Nb-doped HfS2 (P3̅m1), 2.08% Nb_Hf, 3.1×10²⁰ cm⁻³, bulk layered crystal, periodic array of neutral dopants, at the undoped r2SCAN+rVV10 lattice, site symmetry 2/m, no spin-orbit coupling by LAK on r²SCAN+rVV10 geometries (remark: not checked against measurements; another form is close in energy, and other methods may prefer it) → calculated mean energy of the lowest majority-spin impurity band in the gap (above the valence band edge) 0.76 eV, calculated bottom of the lowest majority-spin impurity band in the gap (above the valence band edge) 0.68 eV, calculated top of the lowest majority-spin impurity band in the gap (above the valence band edge) 0.80 eV, filling of the lowest majority-spin impurity band in the gap 100 %, share on Nb of the lowest majority-spin impurity band in the gap 62 %, share on Nb's neighbors of the lowest majority-spin impurity band in the gap 18 %